First-principles data

We ran rev-vdW-DF2 on a neutral C interstitial in Y8SbTe4Se3 in R-3m (32-atom cell, from the pure elements) (remark: doubtful: it includes the strain energy of another functional's geometry) and found that its formation energy is 1.8 eV.

When the neutral Pt vacancy (V_Pt) (site 2 of 4) in tetragonal Pt-Zn-In compound Pt9Zn2In in P4/mmm, No. 123 (pure-element reservoirs, 24-atom supercell) is calculated with optPBE-vdW (remark: doubtful: it includes the strain energy of another functional's geometry), the formation energy is 0.9 eV.

We ran LDA on the neutral H interstitial (H_i) in tetragonal LaAgOSe in P4/nmm, No. 129 (pure-element reservoirs, 32-atom supercell) (remark: doubtful: it includes the strain energy of another functional's geometry) and found that its formation energy is 1.6 eV.

We ran SevenNet-l3i5 (machine-learned potential) on the neutral La vacancy (V_La) (site 1 of 3) in orthorhombic lanthanum titanium oxide (La3Ti4O12) in Amm2, No. 38 (pure-element reservoirs, 38-atom supercell) and found that its formation energy is 6.4 eV.

When the neutral In vacancy (V_In) (site 2 of 3) in tetragonal Ca-In-Ga compound Ca2In8Ga in P4/mmm, No. 123 (pure-element reservoirs, 33-atom supercell) is calculated with HSE06 (remark: doubtful: it includes the strain energy of another functional's geometry), the formation energy is 0.8 eV.

We ran PBEsol on a neutral C interstitial in HfCr3Ge2 in P63/mmc (36-atom cell, from the pure elements) (remark: doubtful) and found that its formation energy is 0.7 eV.

When a neutral Ga-on-In antisite defect (Ga_In) in orthorhombic InGaSSe in Pmn21, No. 31 (pure-element reservoirs, 32-atom supercell) is calculated with PBEsol, the formation energy is 0.0 eV.

We ran MACE-MPA-0 (machine-learned potential) on a neutral Cu-on-Al antisite defect (Cu_Al) in tetragonal Cu-Zn-Al compound CuZn2Al in I4/mmm, No. 139 (pure-element reservoirs, 36-atom supercell) and found that its formation energy is -0.4 eV.

When a neutral Te vacancy (site 1 of 5) in Sb6STe8 in Cm (30-atom cell, from the pure elements) is calculated with LDA, the formation energy is 1.5 eV.

We ran rVV10 on a neutral S vacancy (site 2 of 4) in TaNb2MoS8 in Pmm2 (24-atom cell, from the pure elements) and found that its formation energy is 2.5 eV.

We ran LDA on the neutral Li interstitial (Li_i) in monoclinic barium hafnium selenide (Ba2HfSe4) in P21/m, No. 11 (pure-element reservoirs, 28-atom supercell) (remark: doubtful: it includes the strain energy of another functional's geometry) and found that its formation energy is -0.6 eV.

We ran revTPSS on a neutral Al-on-Cu antisite defect (Al_Cu) (next to 6 Al and 8 Cu) in rhombohedral Cu-Al compound Cu4Al3 in R-3, No. 148 (28-atom cell, Cu-rich growth conditions) (remark: doubtful: it includes the strain energy of another functional's geometry) and found that its formation energy is 1.1 eV.

When a neutral P-on-As antisite defect (P_As) (site 2 of 2) in monoclinic Ga6NP3As2 in Pm, No. 6 (pure-element reservoirs, 24-atom supercell) is calculated with PET-OMat-S+D3(BJ) (machine-learned potential), the formation energy is -0.3 eV.

When the neutral Cd vacancy (V_Cd) (next to 2 S and 2 Se) in orthorhombic Cd2Zn4S3Se3 in Pmm2, No. 25 (pure-element reservoirs, 24-atom supercell) is calculated with LDA (remark: doubtful: it includes the strain energy of another functional's geometry), the formation energy is 3.6 eV.

We ran HSE06 on the neutral Ca vacancy (V_Ca) in tetragonal calcium molybdenum oxide (CaMoO4) in I41/amd, No. 141 (pure-element reservoirs, 48-atom supercell) (remark: doubtful: it includes the strain energy of another functional's geometry) and found that its formation energy is 12.8 eV.

When a neutral Ge-on-Si antisite (site 2 of 2) in Ti5Pt5Ge2Si3 in Imm2 (30-atom cell, from the pure elements) is calculated with MACE-MPA-0 (machine-learned potential), the formation energy is 0.3 eV.

We ran r2SCAN+D3(BJ)-ATM on the neutral O vacancy (V_O) (site 3 of 3) in keatite (SiO2) in P43212, No. 96 (36-atom cell, O-rich growth conditions) and found that its formation energy is 5.6 eV.

We ran HSE06 on a neutral Sb vacancy (next to 4 Ga) in InGa3Sb4 in Pmm2 (32-atom cell, from the pure elements) (remark: doubtful: it includes the strain energy of another functional's geometry) and found that its formation energy is 4.0 eV.

We ran r2SCAN-L on a neutral Ca-on-Sb antisite defect (Ca_Sb) in hexagonal calcium antimonide (CaSb) in P63/mmc, No. 194 (32-atom cell, Sb-rich growth conditions) (remark: doubtful: it includes the strain energy of another functional's geometry) and found that its formation energy is 2.7 eV.

When the neutral C interstitial (C_i) in orthorhombic Pt-Cu-Zn compound PtCu3Zn4 in Pmma, No. 51 (pure-element reservoirs, 32-atom supercell) is calculated with HSE06 (remark: doubtful: it includes the strain energy of another functional's geometry), the formation energy is 3.5 eV.

We ran LDA on a neutral Na vacancy in CsNaC2 in Pbcm (32-atom cell, from the pure elements) (remark: doubtful: it includes the strain energy of another functional's geometry) and found that its formation energy is 3.3 eV.

We ran optB88-vdW on the neutral H interstitial (H_i) in triclinic barium rhodium silicide (BaRh2Si9) in P-1, No. 2 (pure-element reservoirs, 48-atom supercell) (remark: doubtful: it includes the strain energy of another functional's geometry) and found that its formation energy is 0.7 eV.

We ran r2SCAN+D3(BJ)+SOC on a neutral Sb vacancy (next to 2 Al and 2 Ga) in Ga2AlSb3 in Cm (36-atom cell, from the pure elements) (remark: doubtful: it includes the strain energy of another functional's geometry) and found that its formation energy is 3.6 eV.

We ran GAM on a neutral Cu-on-Ti antisite defect (Cu_Ti) (next to 5 Al, 7 Cu and 4 Ti) in orthorhombic Ti-Cu-Al compound TiCuAl in Amm2, No. 38 (pure-element reservoirs, 36-atom supercell) (remark: doubtful: it includes the strain energy of another functional's geometry) and found that its formation energy is 0.6 eV.

We ran TM on a neutral La interstitial in Ca6LaTe8 in I4/mmm (30-atom cell, from the pure elements) (remark: doubtful: it includes the strain energy of another functional's geometry) and found that its formation energy is -4.8 eV.

When the neutral As vacancy (V_As) (site 1 of 5) in monoclinic InAl5As5Sb in Cm, No. 8 (pure-element reservoirs, 36-atom supercell) is calculated with LDA (remark: doubtful: it includes the strain energy of another functional's geometry), the formation energy is 3.6 eV.

We ran r2SCAN on a neutral Hf-on-Ru antisite defect (Hf_Ru) in tetragonal hafnium ruthenium germanide (Hf2RuGe2) in P4/mbm, No. 127 (pure-element reservoirs, 30-atom supercell) and found that its formation energy is 2.0 eV.

We ran MACE-MPA-0 (machine-learned potential) on a neutral S vacancy (site 1 of 3) in VSnS3Te in P3m1 (24-atom cell, from the pure elements) (remark: doubtful: it includes the strain energy of another functional's geometry) and found that its formation energy is 1.9 eV.

When the neutral Sb vacancy (V_Sb) (site 1 of 5) in trigonal Ga6PSb5 in P3m1, No. 156 (pure-element reservoirs, 36-atom supercell) is calculated with MACE-MPA-0+D3(BJ) (machine-learned potential), the formation energy is 2.2 eV.

We ran MACE-MPA-0 (machine-learned potential) on the neutral O interstitial (O_i) in monoclinic SnGe6STe6 in Cm, No. 8 (pure-element reservoirs, 42-atom supercell) and found that its formation energy is -1.6 eV.

When the neutral Mo vacancy (V_Mo) in tetragonal Mo-Sn compound MoSn5 in I4/mcm, No. 140 (24-atom cell, Mo-rich growth conditions) is calculated with SevenNet-l3i5 (machine-learned potential), the formation energy is 0.4 eV.

When a neutral Ti self-interstitial (Ti_i) in monoclinic Ti-Al compound TiAl7 in C2/m, No. 12 (32-atom cell, Al-rich growth conditions) is calculated with SevenNet-l3i5 (machine-learned potential), the formation energy is 1.3 eV.